Computed values

* Ti<sub>6</sub>In<sub>2</sub>N (P4/mmm, No. 123): PBEsol B<sub>0</sub> 138 GPa